{"formula": "reaction Al(hfac)(CH3)2* → Al(CH3)2* + hfac* on Ru(0001)", "case": "hfac: hexafluoroacetylacetonate", "xc": "optB88-vdW//rev-vdW-DF2", "remark": "the same calculation in rev-vdW-DF2 missed its lab check; only an estimate, as no saddle converged; further bonds break past the saddle", "activation barrier from the adsorbed reactant [eV]": 0.95, "energy of the transition state relative to the gas-phase reactant [eV]": -1.79}
{"formula": "MoOF(ads) → MoF(ads) + O(ads) on the Mo(110) surface", "xc": "RPBE//rev-vdW-DF2", "activation barrier from the adsorbed reactant [eV]": 0.56}